{"formula": "vacant N site near the interface of SiO2 on Si3N4", "case": "depth 2.4 Å in a-Si3N4 from interface 2, site with 3 Si bonds, Fermi level at the a-Si3N4 valence-band maximum, referenced to N2 molecules", "xc": "HSE06 hybrid DFT", "remark": "one site in one model; not checked against measurements", "formation energy of the +1 charge state [eV]": 2.78, "formation energy of the 0 charge state [eV]": 5.09, "formation energy of the -1 charge state [eV]": 7.80}
{"formula": "α-Al2O3", "sg": "R-3c, rhombohedral", "case": "Pd_{Al} center, N_defect = 1e20 cm^-3, charge state +1, free-carrier scattering omitted", "xc": "HSE06 (partly with r2SCAN force constants) + T-matrix and Boltzmann transport", "remark": "the same calculation in r2SCAN missed its lab check on dopants that give free carriers; the defect's scattering is probably a little low", "mode-averaged phonon-defect scattering rate at ν = 2 THz [ns⁻¹]": 0.93, "mode-averaged phonon-defect scattering rate at ν = 3 THz [ns⁻¹]": 5.7, "mode-averaged phonon-defect scattering rate at ν = 4 THz [ns⁻¹]": 24, "mode-averaged phonon-defect scattering rate at ν = 6 THz [ns⁻¹]": 160, "mode-averaged phonon-defect scattering rate at ν = 8 THz [ns⁻¹]": 110, "mode-averaged phonon-defect scattering rate at ν = 12 THz [ns⁻¹]": 100}
{"formula": "amorphous indium zinc oxide with an atomic In:Zn ratio of 5:1", "case": "O atom (bonded to 3 In and 1 Zn; 2.65 Å from the defect) at interstitial H (charge -1; as H on metal; nearest metals In at 1.9 Å, In at 1.9 Å, Zn at 2.8 Å, Zn at 2.9 Å and In at 3.1 Å)", "xc": "r2SCAN meta-GGA", "remark": "such values missed their lab check; a learned potential made the glass; usually not the lowest form at this charge; includes a lasting rearrangement of the glass", "C_Q(¹⁷O) [MHz]": -1.90, "quadrupolar asymmetry": 0.81}
{"formula": "wz-AlN with a cation-site Lu concentration of 4.17%", "case": "cell and ions relaxed to zero stress, one Al46Lu2N48 SQS cell, single ferroelectric domain", "xc": "r2SCAN+rVV10", "clamped-ion term e33^(0) [C/m2]": -0.45, "ion-relaxation contribution to e33 [C/m2]": 2.02, "elastic stiffness coefficient C33, clamped-ion contribution [GPa]": 457}
{"formula": "a free-standing (111) film of 5 cation layers cut from polar orthorhombic (Pca21) HfO2", "case": "polar axis c, with 2 H2O taken up on each face per 45 Å² cell", "xc": "LDA on r2SCAN+rVV10 geometries", "remark": "not checked against measurements; sensitive to the arrangement of H", "electron potential energy in vacuum outside the positive polar surface minus that outside the negative one [eV]": -1.46}
{"formula": "amorphous Ga-Zn oxide (Ga:Zn = 1:2)", "case": "Zn atom (bonded to 3 O and 1 H; to 5 O without the defect; 1.78 Å from the defect) at an O vacancy holding two H (charge 0; as two H on metals; the missing O was bonded to 2 Ga and 1 Zn; nearest metals Ga at 1.8 Å, Zn at 2.0 Å, Zn at 2.5 Å, Zn at 2.6 Å and Zn at 3.5 Å)", "xc": "r2SCAN meta-GGA", "remark": "not checked against measurements; a learned potential made the glass; includes a lasting rearrangement of the glass; with the core hole its sign may differ", "Zn 1s XPS binding energy shift (initial-state approximation) referenced to the mean of all Zn sites in the defect-free film [eV]": 0.34, "initial-state Zn 1s core-level binding energy shift relative to the same atom in the defect-free structure [eV]": 0.34}
{"formula": "CH2CHCHCH2* + O* → CH2CHCHCH* + OH* on Ru(10-15)", "xc": "rev-vdW-DF2", "length of the breaking C-H bond in the transition state [Å]": 1.40, "H–O distance in the transition state, forming bond [Å]": 1.23, "imaginary frequency of the transition state (magnitude, rigid slab) [cm-1]": 1483, "net Bader charge on the adsorbate in the activated complex [e]": -1.17, "ZPE difference between transition state and initial state [eV]": -0.20}
{"formula": "a-InGaZnO (In:Ga:Zn = 3:1:2)", "case": "O atom (bonded to 2 In and 1 Ga; 2.91 Å from the defect) at an O vacancy holding one H (charge -1; as H on metal; the missing O was bonded to 4 In; nearest metals In at 1.9 Å, In at 2.0 Å, In at 2.3 Å, In at 2.3 Å and Ga at 3.5 Å)", "xc": "r2SCAN meta-GGA", "remark": "not checked against measurements; a learned potential made the glass; metals trap two of the electrons, and in HSE06 such forms are almost never as stable as charge +1; without the cell's charged background, about 0.2 eV higher per unit of positive charge; with the core hole its sign may differ", "O 1s XPS binding energy shift (initial-state approximation) referenced to the mean of all O sites in the defect-free film [eV]": -0.41, "initial-state O 1s core-level binding energy shift relative to the same atom in the defect-free structure [eV]": -0.06}
{"formula": "zinc-blende BP", "sg": "F-43m, cubic", "case": "Y_{B} center, neutral, Y relaxed off-center", "xc": "PBEsol (partly with r2SCAN force constants) + T-matrix and Boltzmann transport", "remark": "the same calculation in r2SCAN missed its lab check; may not be converged in the phonon mesh; from a small supercell, whose images affect the defect strongly", "lattice thermal conductivity at 300 K for a defect concentration of 1 × 10¹⁷ cm⁻³ [W/m·K]": 490, "κ_lat(300 K) at a defect concentration of 1×10¹⁸ cm⁻³ [W/m·K]": 451, "κL at 300 K with 1 × 10¹⁹ defects/cm³ [W/m·K]": 299, "phonon thermal conductivity at 300 K and a defect density of 1 × 10²⁰ cm⁻³ [W/m·K]": 107}
{"formula": "gas-phase dissociative ionization e⁻ + Si(nBu)F3 → SiF3⁺ + nBu + 2 e⁻", "xc": "ωB97M-V//ωB97X-D3(BJ)", "remark": "not checked against measurements", "minimum energy thermochemically required for the reaction at 0 K [eV]": 13.29}
{"formula": "phosphorus substituted for titanium at the (131) twin boundary in C54-structured TiSi2", "case": "most stable site, one solute atom per 0.73 nm², with a the shortest axis and c the longest", "xc": "r2SCAN meta-GGA", "shortest P-Si distance from the solute [Å]": 2.43, "shortest P-Ti distance from the solute [Å]": 2.46, "Bader charge on the P solute atom [e]": -1.15, "site volume of the P solute from Voronoi tessellation [Å^3]": 13.7}
{"formula": "H adsorbed on Al-terminated RuAl(100)", "case": "most favorable site, 1.4 H atoms nm⁻²", "xc": "r2SCAN+rVV10 on rescaled rev-vdW-DF2 geometries", "remark": "the same calculation in rev-vdW-DF2 missed its lab check on pure metals", "reaction energy for 1/2 H2(g) → H(ads) (negative means exothermic) [eV]": -0.21}
{"formula": "single Al atom on freestanding 1H-MoSe2 monolayer with two adjacent Se column vacancies (four Se atoms missing)", "xc": "HSE06+rVV10 on r2SCAN+rVV10 geometries", "remark": "not checked against measurements; leaving the opening costs more", "penetration barrier through the sheet from the most stable site [eV]": 0.33}
{"formula": "2H-MoS2", "case": "Pb_{Mo} center", "xc": "r2SCAN+rVV10 with HSE06 band edges", "most positive stable charge [e]": 0.00, "lowest thermodynamically stable charge state [e]": -2}
{"formula": "OH-covered wurtzite ZnO(0001) with 5.6 bridging OH groups per nm²", "case": "reaction O-H* + Sn(OMe)4 → O-Sn(OMe)3* + MeOH (first ligand exchange), 1.08 nm² surface cell", "xc": "rev-vdW-DF2//r2SCAN+rVV10", "remark": "not checked against measurements; other bonds change too; the polar slab has an unscreened field", "ΔE_ads before reaction (negative if bound) [eV]": -2.83}
{"formula": "Al(hfac) adsorbed on Ir(111)", "case": "hfac: hexafluoroacetylacetonate", "xc": "r2SCAN+rVV10//rev-vdW-DF2", "remark": "the same calculation in rev-vdW-DF2 missed its lab check", "formation energy w.r.t. Al(s) + H2O(g) + CH4(g) + HF(g) + H2(g) [eV]": 6.20}
{"formula": "the aqueous cleavage of the Si-N bond of Si(OH)3-NH2 (a cluster model of silicon nitride) by F⁻", "case": "no further explicit waters, etchant at 1 mol/L, associative path", "xc": "LC-ωPBE-D3(BJ)/SMD//B3LYP-D4", "remark": "this method missed its lab check; with so few waters the separated reactants lie too high, so the etchant seems too reactive", "Gibbs free energy of the reactant complex relative to the separated reactants at 25 °C [kJ/mol]": -29.5, "relative Gibbs energy of TS1 (Si-F formation, 25 °C, separated reactants taken as zero) [kJ/mol]": 28.8, "ΔG(INT) vs. separated reactants (adduct, 25 °C) [kJ/mol]": -13.1, "ΔG of the product complex vs. separated reactants (25 °C) [kJ/mol]": -61.5}
{"formula": "Mo", "sg": "Im-3m", "case": "Rh on Mo's site at the coherent twin boundary on (112)", "xc": "r2SCAN meta-GGA", "net atomic charge of Rh from Bader analysis, site nearest the fault plane [e]": -0.95, "dNN(Rh), site closest to fault plane [Å]": 2.739, "net atomic charge of Rh from Bader analysis, far from the fault [e]": -0.95, "distance between Rh and its closest neighboring atom, far from the fault [Å]": 2.763, "ΔV_rel at a site remote from the fault plane [Å^3]": -1.6}
{"formula": "a-InGaZnO4 obtained at a quenching rate of 3 K ps⁻¹", "case": "Ga atom (neighbours O at 1.83, 1.86 and 1.86 Å; H at 1.61 Å; nearest metal Zn at 2.85 Å; 1.61 Å from the defect) at an O vacancy holding one H (charge -1; as H on metal; the missing O was bonded to 1 Ga and 2 Zn; nearest metals Ga at 1.8 Å, Zn at 2.0 Å, Zn at 2.7 Å, Ga at 3.0 Å and Ga at 3.3 Å)", "xc": "r2SCAN meta-GGA", "remark": "not checked against measurements; a learned potential made the glass; metals trap two of the electrons, and in HSE06 such forms are almost never as stable as charge +1; includes a lasting rearrangement of the glass; without the cell's charged background, about 0.2 eV higher per unit of positive charge; with the core hole its sign may differ", "Ga 1s XPS binding energy shift (initial-state approximation) referenced to the mean of all Ga sites in the defect-free film [eV]": 0.33, "initial-state Ga 1s core-level binding energy shift relative to the same atom in the defect-free structure [eV]": 0.54}
{"formula": "reaction between adsorbed IrCl and adsorbed H giving adsorbed Ir and adsorbed HCl on Si-terminated IrSi(011) (indexed with b < a < c)", "xc": "rev-vdW-DF2", "remark": "this method puts whole depositions too far uphill", "surface reaction energy ΔE, each adsorbate in its own cell [eV]": 1.44}
{"formula": "wz-AlN with a cation-site Y concentration of 33.3%", "case": "(0001) film, εxx = εyy = -1%, single SQS cell (Al32Y16N48)", "xc": "r2SCAN+rVV10", "remark": "this method missed its lab check", "ε∞ perpendicular to c": 5.18, "ion-clamped dielectric constant parallel to c": 5.25}
{"formula": "gaseous BCl2(NEt2)", "case": "name: dichloro(diethylamino)borane", "xc": "ωB97M-V//ωB97X-D3(BJ)", "remark": "not checked against measurements", "adiabatic ionization energy (AIE) [eV]": 8.89}
{"formula": "a-InGaZnO (In:Ga:Zn = 1:1:2)", "case": "O atom (neighbours Ga at 1.90 Å (which has 4 O), Ga at 1.90 Å (4 O), Ga at 2.04 Å (4 O); 2.67 Å from the defect) at an O vacancy holding one H (charge -1; as H on metal; the missing O was bonded to 2 Ga and 1 Zn; nearest metals In at 1.8 Å, Zn at 2.1 Å, Ga at 2.7 Å, In at 3.0 Å and Ga at 3.1 Å)", "xc": "r2SCAN ΔSCF", "remark": "not checked against measurements; a learned potential made the glass; it may ionize in a larger cell; metals trap two of the electrons, and in HSE06 such forms are almost never as stable as charge +1; without the cell's charged background, about 0.2 eV higher per unit of positive charge", "core-electron binding energy shift ΔCEBE of O 1s from the O mean in the defect-free film [eV]": 0.40}
{"formula": "tetragonal Mo2N", "sg": "I4_1/amd, tetragonal", "case": "Si randomly substituted for Mo, 18% of Mo sites, equivalent to 12.0 per 100 total lattice sites, no thermal vibrations, isotropic average", "xc": "LDA + Kubo-Greenwood on PBEsol geometries", "remark": "not checked against measurements; the perfect host distorts too; even the perfect host changes shape in PBEsol, so it may not keep this structure; a cell changed shape, which a film might not allow", "ρ_res [uOhm cm]": 138, "ratio of residual resistivity ρ0 to defect content [μΩ cm per % of sites]": 12}